Computed values

Crystal  Symmetry  System  Functional  Nearest-neighbor distance of Pd at the dislocation core, charge state 0 [Å]  net atomic charge of Pd at the dislocation core from Löwdin population analysis, charge state 0 [e]  Distance of the lowest-energy site from the dislocation core centre, charge state 0 [Å]  Excess Voronoi volume of its most stable site in the clean dislocation core, for charge state 0 [%]
elemental silicon  Fd-3m  Pd_Si at the perfect screw dislocation, Burgers vector 1/2⟨110⟩, line along ⟨110⟩, core structure: glide set, reconstructed with a double period, one defect per 15.4 Å of line  r2SCAN meta-GGA  2.37  0.34  2.7  4.8